DFT results

According to r²SCAN, InAl2P3 [Cc] has a hydrogenic donor binding energy of 49.6 meV, a donor Bohr radius of 13.6 Å and an ε_static (point-charge screening) of 10.5.